First-principles data

1. Si on Hf's site with added H near the interface of amorphous HfO2 on amorphous InGaZnO4, 2.6 Å into the amorphous HfO2 from interface 1: r2SCAN (remark: one site in one model; its depth differs with its charge; not checked against measurements) E_bind of H (isolated-atom reference, positive = stable against loss of the atom), same charge +1 with and without the atom 5.08 eV, energy released on binding a free H atom, with the Fermi level at the conduction-band minimum of amorphous InGaZnO4 3.98 eV
2. Zn on Ga's site with added H near the interface of Al2O3 on GaN(0001), 3.4 Å into the GaN from interface 1, the Ga face, (0001), of GaN against Al2O3: HSE06 (remark: one site in one model; not checked against measurements) E_bind of H (isolated-atom reference, positive = stable against loss of the atom), same charge 0 with and without the atom 3.90 eV, H binding energy Eb (free-atom reference, EF at the GaN VBM, positive = bound) 3.90 eV, energy released on binding a free H atom with the Fermi level in the middle of the GaN band gap 2.64 eV, E_bind(H) (isolated-atom reference, exothermic positive, EF = E_CBM of GaN) 1.03 eV